First-principles data

We ran r2SCAN+rVV10 on monoclinic (P21/c) ZrO2 (stress-free) (remark: not checked against measurements) and found that its energy relative to the polar orthorhombic Pca2_1 phase is -34.2 meV per formula unit. We ran DD-r2SCAN on Ru on Si's site in zinc-blende SiGe [F-43m] (an ordered alloy, in its lowest form at each charge) (remark: the same atoms are lower as another defect; not checked against measurements) and found that its (0/-1) charge transition level above the VBM is 1.06 eV, its ∂(ε(0/-1) − E_VBM)/∂P is 4 meV/GPa and its rate of change with pressure of EC − ET for the (0/-1) level is -21 meV/GPa. We ran LDA on tetragonal (P42/nmc) Hf0.5Zr0.5O2 with Yb on 12.5% of the cation sites and compensating vacancies on 3.12% of the O sites (stress-free, one quasi-random Hf14Zr14Yb4O62 cell) (remark: not checked against measurements) and found that its shortest edge length of the pseudo-cubic unit cell is 5.050 Å, its intermediate-length cell edge in the pseudocubic setting is 5.051 Å and its longest cell edge in the pseudocubic setting is 5.069 Å. We ran r2SCAN on polar orthorhombic (Pca21) HfO₂ (clamped to the polar phase's (111) plane at +1% biaxial strain, in its own lowest orientation) (remark: not checked against measurements) and found that its energy above the polar Pca2_1 film is 0.0 meV per formula unit. When the amorphous phase of HfN (melt-quenched) is calculated with LDA on PBEsol geometries (remark: a learned potential made the glass), the DOS at EF is 0.31 states/(eV atom) and the energy above the Fm-3m crystal is 0.534 eV/atom. We ran rev-vdW-DF2 on the SiH₂I₂/MoSi₂(112) adsorption system (tetragonal phase, Si-terminated, 16.9 Si/nm² preadsorbed) (1.24 nm² cell) (remark: the surface itself rearranges; the layer rearranges into a lower form than its reference; the layer has a lower arrangement that the search missed) and found that its total net Bader charge summed over the adsorbate atoms is -0.03 e, its adsorption-induced work function change is -0.19 eV and its harmonic ν_max of the adsorbate is 2185 cm⁻¹. When the gas-phase dissociative ionization e⁻ + GaMe2(OtBu) → GaMe2⁺ + OtBu + 2 e⁻ is calculated with r2SCAN-D4//ωB97X-D3(BJ) (remark: not checked against measurements), the thermodynamic threshold (T = 0 K) is 9.92 eV. We ran harmonic transition-state theory on RPBE//rev-vdW-DF2 on splitting of chemisorbed SiHCH₃ into adsorbed SiCH₃ and a hydrogen adatom on Si-terminated CoSi₂(111) (remark: the barrier may be too low, as DFT didn't follow the whole path) and found that its log₁₀ of the forward rate constant kf (s⁻¹) at 200 °C is 4.5, its log₁₀ of the forward rate constant kf (s⁻¹) at 300 °C is 5.9, its log₁₀ of the forward rate constant kf (s⁻¹) at 400 °C is 6.9 and its log10 of the reverse rate constant in s⁻¹ at 300 °C, per site at unit coverages is 2.4. When a Ga atom (bonded to 4 O; 2.96 Å from the defect) at interstitial H (charge +1; as a hydroxyl; nearest metals Zn at 2.4 Å, Ga at 2.5 Å, In at 2.6 Å, In at 2.9 Å and Ga at 3.0 Å) in In-Ga-Zn oxide (amorphous, 3:2:1 metal atomic ratio) is calculated with r2SCAN (remark: not checked against measurements; a learned potential made the glass; without the cell's charged background, about 0.2 eV higher per unit of positive charge; with the core hole its sign may differ), the initial-state Ga 1s core-level binding energy shift relative to the Ga average in the defect-free film is 0.20 eV and the initial-state ΔBE(Ga 1s) vs. the same atom without the defect is 0.06 eV. When (C_Se–V_Se) pair, both in one Se plane, in free-standing trigonal-prismatic (2H) monolayer WSe₂ is calculated with r2SCAN+rVV10 (remark: not checked against measurements), the pair binding energy for neutral defects (energy released on pairing) is -0.03 eV. We ran ωB97M-V//r2SCAN+rVV10 on the reaction Si-H* + SiMe3(NMe2) → Si-SiMe3* + HNMe2 (SiMe3(NMe2) = (dimethylamino)trimethylsilane) on dimerized Si(100)-(2×1) slab bearing one NH₂ per dimer along one side of the row and one H per dimer along the other (1.18 nm² cell) (remark: r2SCAN+rVV10 missed its lab check on barriers; a higher saddle may lie on the way; the saddle covers only part of the step) and found that its transition-state energy relative to the adsorbed state is 1.44 eV and its transition-state energy relative to the separated reactants is 0.82 eV. We ran r2SCAN+rVV10 on one CH4 molecule in hydrogenated amorphous silicon carbide (a-SiC:H, 42 at.% H, Si₄₀C₄₄H₆₀ cell) (at one cell's lowest site, centred 1.65 Å from the nearest atom of the undisturbed glass, closest contact H to H 1.92 Å, at rest) (remark: the glass is a bond-switching model) and found that its 13th highest harmonic frequency from the guest-only partial Hessian is 250 cm⁻¹, its 14th highest harmonic frequency from the guest-only partial Hessian is 210 cm⁻¹ and its 15th highest harmonic frequency from the guest-only partial Hessian is 200 cm⁻¹. We ran RPBE on rescaled r2SCAN geometries on O trapped at a vacancy of Rh in RhSi [Pnma] (O next to 3 Si, including the vacancy's formation, O taken from H2O with release of H2, removed Rh referred to the pure element) (remark: not checked against measurements) and found that its E_sol (no ZPE) is 2.95 eV and its solution energy including r2SCAN zero-point energy is 2.75 eV. We ran rev-vdW-DF2 on solid Ga2(C12H18N2O2)(Me)4 (C12H18N2O2 has SMILES CC([O-])=CC(C)=NCCN=C(C)C=C(C)[O-]) (molecular crystal, space group P-1, 1 formula unit per primitive cell, hypothetical packing copied from the Al analogue) and found that its mean Ga-O bond length is 1.950 Å, its mean Ga-N bond length is 2.005 Å, its mean Ga-C bond length is 1.978 Å, its nearest C–H distance between neighboring molecules is 2.69 Å, its nearest O–H distance between neighboring molecules is 2.47 Å and its shortest intermolecular hydrogen–hydrogen contact distance is 2.29 Å. We ran PBEsol on (Al,Ta)-codoped Hf₀.₅Zr₀.₅O₂ in the non-polar Pbcn phase, with Al on 12.5% and Ta on 12.5% of cation sites (stress-free, one quasi-random Hf12Zr12Al4Ta4O64 cell) (remark: not checked against measurements) and found that its shortest edge length of the pseudo-cubic unit cell is 4.861 Å, its intermediate-length cell edge in the pseudocubic setting is 5.119 Å and its longest cell edge in the pseudocubic setting is 5.631 Å. We ran DD-RSH-CAM on F at the Si position in FeSi-type ruthenium monosilicide and found that its shortest F–Ru separation, defect charge +1 is 2.17 Å, its displacement of F from the lattice site in charge state +1 is 0.27 Å, its shortest F–Ru separation, defect charge 0 is 2.09 Å, its displacement of F from the lattice site in charge state 0 is 0.35 Å, its shortest F–Ru separation, defect charge -1 is 2.09 Å and its displacement of F from the lattice site in charge state -1 is 0.44 Å. When an extra Al atom in amorphous SrTiO3 (Fermi level at mid-gap) is calculated with DD-PBE0 on r2SCAN geometries (remark: not checked against measurements; a learned potential made the glass), the energetically favoured charge state is 3 e. When a surface Ti atom (bonded to 6 Si, and to 5 C of the adsorbate; 0.5 Å above the adsorbate-free surface's top heavy atom) beside intact adsorbed Pt(MeCp)Me3 on clean (001) face of TiSi₂ in the C54 structure (coverage 0.64 per nm²) is calculated with r2SCAN ΔSCF on r2SCAN+rVV10 geometries (remark: its lab check passed, but had no case like this; the thin slab distorts; the surface is metastable, as it has a lower form; partly dissociated, with a bond stretched by over 18%; at best metastable, as a reacted form is lower), the Ti 2p3/2 core-level shift with respect to the substrate line is 0.89 eV, the initial-state contribution to the Ti 2p3/2 core-level shift relative to the substrate peak is 1.35 eV and the final-state contribution to the Ti 2p3/2 core-level shift relative to the substrate peak is -0.46 eV. We ran LAK on r2SCAN geometries on an O atom (bonded to 3 In and 1 Zn; 2.73 Å from the defect) at an O vacancy holding one H (charge -1; as H on metal; the missing O was bonded to 2 In and 1 Zn; nearest metals Zn at 1.8 Å, In at 2.1 Å, In at 2.3 Å, In at 3.3 Å and In at 3.4 Å) in In-Ga-Zn oxide (amorphous, 2:1:3 metal atomic ratio) (remark: such values missed their lab check; a learned potential made the glass; metals trap two of the electrons, and in HSE06 such forms are almost never as stable as charge +1; includes a lasting rearrangement of the glass) and found that its C_Q(¹⁷O) is 1.70 MHz. When B at the O position in rock-salt magnesium oxide (charge +3, B relaxed off the site, like an interstitial beside a vacancy, no free-carrier scattering, 1e20 defects/cm³, 300 K, relaxation-time approximation) is calculated with r2SCAN + T-matrix and Boltzmann transport (remark: this method missed its lab check on dopants that give free carriers; the defect's scattering is probably a little low), the phonon frequency at 50% cumulative lattice thermal conductivity is 5.4 THz and the MFP below which phonons contribute 50% of the lattice thermal conductivity is 29 nm. We ran r2SCAN+rVV10//rev-vdW-DF2 on the reaction RuCp2* → Ru(cyclo[CCHCHCHCH])(Cp)* + H* on Ru(10-11) (remark: this method puts whole depositions too far uphill) and found that its reaction energy E_rxn, non-interacting separate adsorbates is -3.18 eV. We ran r2SCAN+rVV10 on the ZrN/GaN/ZrN stack in short circuit ((0001)-oriented wurtzite film, Zr-terminated (111) electrodes) (8 cation planes thick, rock-salt ZrN strained to fit the film, abrupt single-domain model, at the interface that the polarization points toward) (remark: not checked against measurements; the film reconstructed here) and found that its interlayer spacing between the last cation layer of the film and the first electrode layer is 2.53 Å, its electrode rumpling (first atomic layer) is 0.00 Å, its net Bader charge on the half of the electrode adjacent to the interface is 8.92 e/nm², its ⟨q_Bader⟩ of the film's outermost N atoms is -1.74 e and its greatest out-of-plane protrusion of the film's N atoms past its interfacial cation layer is 0.99 Å. When atomic F adsorbed on bare anatase TiO2(001) (coverage 0.78 per nm²) is calculated with r2SCAN+rVV10 (remark: the real surface's reconstruction is left out; a bond of the surface opens), the q_ads (Bader, net) is -0.63 e, the vacuum level shift ΔE_vac due to adsorption is 0.54 eV and the absolute net spin population of the adsorbate from Hirshfeld analysis is 0.02 μB. We ran CCSD(T)//ωB97X-D3(BJ) on the gas-phase ion-pair formation e⁻ + IrOBr → IrBr⁺ + O⁻ + e⁻ (remark: not checked against measurements; some of this molecule's thresholds have a large triples correction; spin-contaminated) and found that its thermodynamic threshold (T = 0 K) is 12.76 eV.